Zn2CdPb4STe6 (Cm)
functional: GGA-PBEsol
orientationally averaged effective hole mass (harmonic average): 0.490 m_e

CsLaCdTe3 (Cmcm), [100] axis strained uniaxially by +1.5%
functional: PET-OMat-S (machine-learned potential)
E_strain: 1.015 meV atom⁻¹
tension-positive uniaxial stress: 0.510 GPa

HfTi2Mo2N5 (R-3m)
functional: HSE06
density of electronic states g(E) within roughly 0.2 eV on either side of the Fermi level: 0.386 states/eV per atom

HfTiS2Se2 (Cm)
functional: r²SCAN+rVV10
remark: doubtful: the gap is so narrow that the bands may be inverted
orientationally averaged effective hole mass (harmonic average): 0.233 m_e

Nb2SnSe6 (C2/m)
functional: r²SCAN+rVV10
mean Se-site bond distance (CN = 3): 2.644 Å

CaTa2Sb2O11 (Cm)
functional: r²SCAN
cell volume per atom: 15 A^3/atom

MnN2Se2 (C2/m), uud state
functional: LDA
magnetic moment: 0.2 Bohr magnetons per atom

Ti6PdPt (Pm-3)
functional: r²SCAN
calculated band gap: 0.0 eV

HfCuGa2 (Cmcm)
functional: r²SCAN+rVV10
remark: doubtful: it includes the strain energy of another functional's geometry
formation enthalpy: -0.4 eV/atom

AgCu2Al (Pm), [010] axis strained uniaxially by -1.2%
functional: PET-OMAD-S (machine-learned potential)
E_strain: 0.421 meV atom⁻¹
tension-positive uniaxial stress: -0.887 GPa

Na2HCl (P4/mmm)
functional: r²SCAN
50th-percentile optical transition energy: 8.275 eV

TiMo2S8 (C2/m)
functional: GFN1-xTB (tight binding)
cell volume per atom: 20 A^3/atom